First-principles data

- amorphous SiO2 surface with 4.1 OH groups per nm², band of the C-C stretch of CH3 bonded to C (mixed with the N-C stretch of CH3 bonded to N; the higher in wavenumber of 2 such; 2 modes per cell) at the reacting site before the step O-H* + (O)2Hf(NEtMe)2* → (O)3Hf(NEtMe)* + HNEtMe (earlier: Hf(NEtMe)4 binds at O-H and loses NEtMe as HNEtMe, then the grafted group loses NEtMe as HNEtMe to another O-H), 1.5 nm² cell: DFT-PBEsol (remark: not checked against measurements; one small patch, and a learned potential made the glass) absolute IR intensity A per cell (E-field perpendicular to the surface) 14 km/mol
- β-phase Si3N4 (0001) surface with areal densities of 6.0 NH2/nm² and 6.0 NH/nm², band of the wag of NH2 bonded to Hf and Si (the 3rd highest in wavenumber of 3 such; one mode per cell) at the reacting site before the step N-HfCl3* + N2H4 → N-HfCl2(NHNH2)* + HCl (earlier: HfCl4 binds at N-H and loses Cl as HCl), 1.5 nm² cell: DFT-PBEsol (remark: not checked against measurements; less sure, as it couples to atoms that were held; rough, from few k-points) integrated IR absorption intensity per cell, summed over both in-plane polarisations 160 km/mol